1. amorphous InGaZnO4 of low density (5.53 g/cm³), Zn atom (bonded to 3 O; to 4 O without the defect; 2.74 Å from the defect) at interstitial H (charge -1; as a hydroxyl; nearest metals Ga at 2.4 Å, Ga at 2.5 Å, Zn at 2.5 Å, Zn at 2.7 Å and In at 2.9 Å): DFT-r2SCAN (remark: not checked against measurements; a learned potential made the glass; metals trap two of the electrons, and in HSE06 such forms are almost never as stable as charge +1; includes a lasting rearrangement of the glass; without the cell's charged background, about 0.2 eV higher per unit of positive charge; with the core hole its sign may differ) Zn 1s binding energy shift in the initial-state approximation, relative to the Zn mean in the pristine film 0.54 eV, initial-state zinc 1s core-electron binding energy minus that of the same atom without the defect 1.11 eV